{"compound": "a-InGaZnO4 (cooling rate 3 K/ps)", "system": "O atom (neighbours Ga at 2.11 Å (which has 5 O), In at 2.16 Å (5 O), In at 2.18 Å (5 O), In at 2.20 Å (6 O); 3.09 Å from the defect) at an O vacancy (charge +2; the missing O was bonded to 1 Ga and 2 Zn; nearest metals Zn at 2.1 Å, Ga at 2.1 Å, Zn at 2.9 Å, In at 2.9 Å and Ga at 3.1 Å), 1 eV broadening, energy scale calibrated to ZnO's measured peak", "method": "r2SCAN with a full core hole", "remark": "not checked against measurements; a learned potential made the glass; includes a lasting rearrangement of the glass", "σ_peak (O K-edge absorption, 1st of 3 peaks) [Mb]": 1.03, "absolute height of the 2nd of 3 peaks in the oxygen K-edge absorption spectrum [Mb]": 0.94, "peak absorption cross section σ_peak at the oxygen K edge (3rd peak out of 3) [Mb]": 0.36}
{"compound": "a-InZnO (In:Zn = 1:5)", "system": "O atom (neighbours Zn at 1.94 Å (which has 3 O), Zn at 2.00 Å (4 O), Zn at 2.00 Å (4 O), Zn at 2.09 Å (4 O); 2.35 Å from the defect) at an O vacancy (charge +2; the missing O was bonded to 4 Zn; nearest metals Zn at 2.0 Å, Zn at 2.4 Å, Zn at 2.4 Å, Zn at 2.5 Å and Zn at 3.2 Å), 1 eV broadening, energy scale calibrated to ZnO's measured peak", "method": "LAK with a full core hole on r2SCAN geometries", "remark": "not checked against measurements; a learned potential made the glass; includes a lasting rearrangement of the glass", "σ_peak (O K-edge absorption, 1st of 3 peaks) [Mb]": 0.94, "absolute height of the 2nd of 3 peaks in the oxygen K-edge absorption spectrum [Mb]": 0.82, "peak absorption cross section σ_peak at the oxygen K edge (3rd peak out of 3) [Mb]": 0.44}
{"compound": "a-GaZnO (Ga:Zn = 1:1)", "system": "O atom (neighbours Ga at 1.81 Å (which has 4 O), Ga at 1.85 Å (4 O), Zn at 1.98 Å (5 O)), defect-free, quenched sample 1, 1 eV broadening, energy scale calibrated to ZnO's measured peak", "method": "r2SCAN with half a core hole", "remark": "not checked against measurements; a learned potential made the glass", "σ_peak (O K-edge absorption, 1st of 3 peaks) [Mb]": 1.26, "absolute height of the 2nd of 3 peaks in the oxygen K-edge absorption spectrum [Mb]": 0.92, "peak absorption cross section σ_peak at the oxygen K edge (3rd peak out of 3) [Mb]": 0.43}
{"compound": "a-InGaO (In:Ga = 1:1)", "system": "O atom (neighbours Ga at 1.88 Å (which has 4 O), Ga at 1.95 Å (5 O), In at 2.09 Å (5 O)), defect-free, quenched sample 5, 1 eV broadening, energy scale calibrated to ZnO's measured peak", "method": "LAK with a full core hole on r2SCAN geometries", "remark": "not checked against measurements; a learned potential made the glass", "σ_peak (O K-edge absorption, 1st of 3 peaks) [Mb]": 1.30, "absolute height of the 2nd of 3 peaks in the oxygen K-edge absorption spectrum [Mb]": 0.57, "peak absorption cross section σ_peak at the oxygen K edge (3rd peak out of 3) [Mb]": 0.59}
{"compound": "a-GaZnO (Ga:Zn = 1:5)", "system": "O atom (neighbours Zn at 1.91 Å (which has 4 O), Zn at 1.98 Å (4 O), Zn at 1.98 Å (4 O), Zn at 2.04 Å (4 O)), defect-free, quenched sample 4, 1 eV broadening, energy scale calibrated to ZnO's measured peak", "method": "r2SCAN with half a core hole", "remark": "not checked against measurements; a learned potential made the glass", "σ_peak (O K-edge absorption, 1st of 3 peaks) [Mb]": 0.88, "absolute height of the 2nd of 3 peaks in the oxygen K-edge absorption spectrum [Mb]": 1.05, "peak absorption cross section σ_peak at the oxygen K edge (3rd peak out of 3) [Mb]": 0.52}
{"compound": "amorphous oxide with a metal composition of In:Ga:Zn = 1:1:2", "system": "O atom (neighbours Ga at 1.86 Å (which has 4 O), Zn at 1.97 Å (4 O), Zn at 2.10 Å (4 O), In at 2.39 Å (6 O)), defect-free, quenched sample 7, 1 eV broadening, energy scale calibrated to ZnO's measured peak", "method": "r2SCAN with half a core hole", "remark": "not checked against measurements; a learned potential made the glass", "σ_peak (O K-edge absorption, 1st of 2 peaks) [Mb]": 1.50, "absolute height of the 2nd of 2 peaks in the oxygen K-edge absorption spectrum [Mb]": 0.51}
{"compound": "amorphous oxide with a metal composition of In:Ga:Zn = 2:1:2", "system": "O atom (neighbours Ga at 1.89 Å (which has 4 O), Zn at 1.97 Å (4 O), Zn at 2.01 Å (4 O), In at 2.25 Å (6 O); 3.89 Å from the defect) at an O vacancy (charge +2; the missing O was bonded to 1 In, 1 Ga and 1 Zn; nearest metals Zn at 2.7 Å, Zn at 2.7 Å, Ga at 2.8 Å, In at 3.1 Å and Ga at 3.6 Å), 1 eV broadening, energy scale calibrated to ZnO's measured peak", "method": "LAK with a full core hole on r2SCAN geometries", "remark": "not checked against measurements; a learned potential made the glass; includes a lasting rearrangement of the glass", "σ_peak (O K-edge absorption, 1st of 2 peaks) [Mb]": 1.00, "absolute height of the 2nd of 2 peaks in the oxygen K-edge absorption spectrum [Mb]": 0.86}
{"compound": "amorphous In-Ga-Zn oxide (In:Ga:Zn = 3:2:1)", "system": "O atom (neighbours In at 2.08 Å (which has 4 O), In at 2.10 Å (6 O), In at 2.11 Å (5 O), In at 2.23 Å (6 O); 2.82 Å from the defect) at an O vacancy (charge +2; the missing O was bonded to 4 In; nearest metals In at 2.4 Å, In at 2.6 Å, In at 2.6 Å, In at 2.7 Å and Ga at 3.8 Å), 1 eV broadening, energy scale calibrated to ZnO's measured peak", "method": "r2SCAN with a full core hole", "remark": "not checked against measurements; a learned potential made the glass", "σ_peak (O K-edge absorption, 1st of 4 peaks) [Mb]": 0.79, "absolute height of the 2nd of 4 peaks in the oxygen K-edge absorption spectrum [Mb]": 0.88, "peak absorption cross section σ_peak at the oxygen K edge (3rd peak out of 4) [Mb]": 0.84, "absolute height of the 4th of 4 oxygen K-edge XAS peaks [Mb]": 0.70}